Crystal; Space group; Functional; Result
Y6AsTe2Se3; C2/m; r²SCAN+rVV10; "wavelength (dip in reflectance) 460 nm; reflectance (dip in reflectance) 17 %"
C14H16N2O5S; P-1, no. 2; r²SCAN+rVV10; "electrons per atom (filled shells, C 2p) 2.6; band centre from the valence band top (filled shells, C 2p) -5.44 eV; electrons per atom (filled shells, H 1s) 0.6; band centre from the valence band top (filled shells, H 1s) -5.86 eV; electrons per atom (filled shells, O 2p) 4.4; band centre from the valence band top (filled shells, O 2p) -4.74 eV"